Computed values

r2SCAN+rVV10 run on MgSc6Te8 (Fm-3m) finished: d_NN(Sc–Te) = 2.92 Å, d_NN(Mg–Te) = 2.95 Å